Crystal & Space group & Case & Functional & Substitution energy [eV] \\
\hline
strontium scandium antimonide (SrScSb) & P4/nmm & Hf_Sc, 1 in 8 & PET-OMat-S (machine-learned potential) & 0.67 \\